compound, symmetry, case, method, remark, result
H interstitial in 1:1:4 (In:Ga:Zn) amorphous In-Ga-Zn oxide, -, "156-atom supercell, sample 6, EF at the CBM, referenced to ½H2", HISS, a learned potential made the glass; not checked against measurements, "formation energy at the most stable site (charge +1) -0.83 eV; formation energy at the most stable site (charge -1, counting only the hydride at -1) 0.29 eV; formation energy at the most stable site (charge -1, as a hydroxyl beside two trapped electrons) 0.41 eV"
titanium silicide (TiSi2), Cmcm, "one F atom captured by the Ti monovacancy, F with 1 Si in its coordination shell, host Si pushed out of the lattice sites", DFT (r2SCAN), "rough, from a coarse k-mesh", relaxation volume 1.1 Å³
H⁺ elimination from SnH3(SiH3)⁺ in vacuum to yield SnH2(SiH3), -, -, ωB97M-V//ωB97X-D3(BJ), not checked against measurements, dissociation energy at 0 K 7.46 eV
gaseous SiMe3(OEt), -, name: ethoxytrimethylsilane, binary-encounter-Bethe (BEB) theory on Hartree-Fock orbitals with an ωB97M-V threshold, not checked against measurements, total electron-impact ionization cross section at 70 eV 18.3 Å²; total electron-impact ionization cross section at 100 eV 18.0 Å²; total electron-impact ionization cross section at 200 eV 14.3 Å²; total electron-impact ionization cross section at 500 eV 8.39 Å²; total electron-impact ionization cross section at 1000 eV 5.08 Å²
O2 on the 2×1 reconstructed Ge(100) surface terminated by one H per dimer atom, -, "molecular adsorption, coverage 0.78 nm⁻²", r²SCAN+rVV10, "at best metastable, as a reacted form is lower in r2SCAN+rVV10; a bond of the surface opens", deformation energy of the surface 2.17 eV; deformation energy of the adsorbate 1.60 eV; interaction energy of the deformed adsorbate and surface -4.86 eV; nonlocal dispersion term of the adsorption energy -0.13 eV; zero-point energy change on adsorption 0.06 eV; highest harmonic wavenumber of the adsorbate 844 cm-1
cation-codoped polar orthorhombic ZrO2 containing Sc (12.5% of cation sites) and Ta (12.5% of cation sites), -, "zero stress, single Zr24Sc4Ta4O64 SQS, single domain, axis 1 ∥ long axis, axis 3 ∥ P (fluorite reference)", DFT (LDA), not checked against measurements, elastic constant C44 86 GPa; elastic constant C55 92 GPa; elastic constant C66 130 GPa
"N–O bond cleavage in adsorbed NO, leaving N* and O*, on CoSi(100) with mixed Co/Si termination", -, -, rev-vdW-DF2, not checked against measurements, reaction energy (each species adsorbed separately) -1.33 eV
Si–N bond-breaking reaction between HF2⁻ and a cluster mimicking silicon nitride (Si(NH2)2F-NHSiH3) under aqueous conditions, -, "2 additional explicit waters, etchant concentration 1 mol/L, associative mechanism, alternative to the lowest-energy path located", r²SCAN-D4/SMD//B3LYP-D4, this method missed its lab check; ωB97M-V's Si-N barriers are far below those from measured etch rates, Gibbs energy barrier at 25 °C (largest rise from the reactants or any minimum reached first) 56.9 kJ/mol
amorphous In-Ga oxide (In:Ga = 1:1), -, "In atom (bonded to 6 O at 2.09 to 2.32 Å), defect-free, quenched sample 1", r²SCAN with semicore states, "such values missed their lab check, which had only other elements; a learned potential made the glass", quadrupole coupling C_Q of ¹¹⁵In 274 MHz
wurtzite-type Al0.75Sc0.25N(0001) capacitor with Si-terminated CoSi2(111) electrodes at zero bias, -, "8 cation planes thick, ordered alloy with zigzag chains of the rarer cation, fluorite-type CoSi2 strained to fit the film, abrupt single-domain model, planes counted from the interface that the polarization points away from", r²SCAN+rVV10, not checked against measurements; an electrode reconstructed, out-of-plane polar cation-anion offset in cation plane 1 0.53 Å; out-of-plane polar cation-anion offset in cation plane 2 0.56 Å; out-of-plane polar cation-anion offset in cation plane 3 0.56 Å; out-of-plane polar cation-anion offset in cation plane 4 0.56 Å; out-of-plane polar cation-anion offset in cation plane 5 0.56 Å; out-of-plane polar cation-anion offset in cation plane 6 0.55 Å
initially bare ZrO2(-111) (monoclinic phase) + 6.8 HBr/nm² adsorbed, -, "removal of one surface atom as H2O(g), 1.33 nm² surface cell", RPBE//r²SCAN+rVV10, "not checked against measurements; a rebuilt layer, which a real surface needn't reach; an upper bound", "removal energy (at the easiest site found, with any ligands taken from the surface) 0.45 eV"
bare monoclinic HfO2(-111), -, "N atom (in C3H8N; bonded to 2 C, and to Hf of the surface) of the adsorbed product of the step Hf(NEtMe)4 → Hf(NEtMe)3* + NEtMe*, coverage 0.76 per nm²", PBEsol ΔSCF on r²SCAN+rVV10 geometries, not checked against measurements; the product may have lower forms, core-level N 1s binding-energy shift (relative to N bonded to 2 C and Hf in gaseous Hf(NEtMe)4) -0.77 eV
hydroxyl-terminated α-Al2O3(0001) (15.3 μ-OH/nm²), -, "band of the O-H stretch of OH bonded to two Al (the lower in wavenumber of 2 such; one mode per cell) at the reacting site before the step O-H* + SiMe3Cl → O-SiMe3* + HCl, cell area 1.4 nm²", HSE06-D3(BJ), such values missed their lab check in r2SCAN+rVV10, harmonic wavenumber 3877 cm-1
"free-standing Hf0.5Zr0.5O2 slab (parent phase: monoclinic P21/c, orientation: (100), cation layers: 6)", -, "Hf/Zr in alternate layers, double-sided adsorption, 1 HCl per side, cell area 27 Å²", r²SCAN+rVV10, not checked against measurements; sensitive to the arrangement of H, mean bond length of Cl bound to 1 cation (at the face with the higher vacuum level) 2.46 Å; mean Bader charge of Cl bound to 1 cation (at the face with the higher vacuum level) -0.66 e; mean bond length of O bound to 2 cations (at the face with the higher vacuum level) 1.95 Å; mean Bader charge of O bound to 2 cations (at the face with the higher vacuum level) -1.18 e; mean bond length of O bound to 4 cations (at the face with the higher vacuum level) 2.22 Å; mean Bader charge of O bound to 4 cations (at the face with the higher vacuum level) -1.37 e
4H-SiC, -, "Mg(Si)–V(C) pair, hexagonal Si site plus cubic (k) C site, M(q = +1) = 1 μ_B, M(q = 0) = 0 μ_B", DD-r²SCAN, such values missed their lab check, vertical emission energy if radiative (electron capture at charge +1) 2.55 eV; vertical photoionization energy (electron release from charge 0) 3.36 eV; vertical emission energy if radiative (hole capture at charge 0) 0.14 eV; vertical photoionization energy (hole release from charge +1) 0.95 eV
CuAu-ordered GaAlAs2, P-4m2, "Ru on Ga's site, an ordered alloy", r²SCAN with HSE06 band edges, -, zero phonon line (electron capture at charge +1) 0.97 eV; relaxation energy (electron capture at charge +1) 0.16 eV; mean phonon energy (electron capture at charge +1) 28 meV; lower bound on the Huang Rhys factor (electron capture at charge +1) 5.7; classical barrier to nonradiative capture (electron capture at charge +1) 1.01 eV; emission width at 300 K (electron capture at charge +1) 0.23 eV